{"formula": "α-quartz silica", "case": "interstitial iridium atom, charge -1, atom: Si with 4 O at 1.66 to 1.77 Å and 1 Ir at 2.28 Å, 2.3 Å from the defect", "xc": "PBEsol ΔSCF on r2SCAN geometries", "remark": "such values missed their lab check; the frozen core may make Si's shifts 10 to 20% too large", "ΔBE(Si 2p) vs. defect-free bulk [eV]": -2.17}